1. S substituting for Si at the Σ3 (112)[1-10] symmetric tilt grain boundary in fluorite CoSi2, solute coverage of 0.96 nm⁻²: r²SCAN (remark: not checked against measurements) minimum E_seg with respect to an equivalent bulk CoSi2 site (negative if bound) -0.22 eV